Within SevenNet-0 (machine-learned potential), Ca4Hf3RuO12 (P4/mmm, tetragonal) (remark: without LO-TO splitting) is found to have an ω_max(Γ) of 812 cm-1.
Within PET-OMat-S (machine-learned potential), Fe3CoS6 (R-3, rhombohedral) (remark: without LO-TO splitting) is found to have an ω_max(Γ) of 339 cm-1.